Calculated properties

In the lab, unstrained CdSe (α, P63mc) shows a band gap of 1.74 eV (298 K).
Task: estimate the HSE06 result for CdSe in I-43m (keeping the HgSe lattice).
Answer: calculated E_g^dir 1.892 eV and median optical transition energy 5.610 eV

Task: estimate the LDA result for Ga2Ca3O6 in I4/mmm (uniaxial strain ∥ [100]: -1%).
Answer: calculated E_g^dir 2.439 eV